Computed values

NaNpCO5 (space group #31) by hybrid DFT (HSE06) -> calculated energy of the lowest unoccupied state relative to the highest occupied state 3.952 eV, maximum spin magnetic moment on a single atom 1.561 Bohr magnetons
Sn5GeSe6 (space group #12), neutral antisite Sn on the Se sublattice (site 2 of 2), 36-atom supercell by hybrid DFT (HSE06) -> calculated energy of the lowest unoccupied state relative to the highest occupied state 0.000 eV
H2Cu3O2F4 (space group P21/c), neutral Cu vacancy (site 2 of 2), 44-atom cell by DFT (PBEsol) (remark: not the ground state; doubtful: the moment doesn't fit the electron count, so bands are partly filled on this k-mesh) -> calculated energy of the lowest unoccupied state relative to the highest occupied state 0.000 eV
Pb4Sn2SeTe5 (space group #156), In-for-Sn substitution (next to 3 Se and 3 Te), substitution level 1/6 by DFT (PBEsol) (remark: doubtful: the moment doesn't fit the electron count, so bands are partly filled on this k-mesh) -> calculated energy of the lowest unoccupied state relative to the highest occupied state 0.000 eV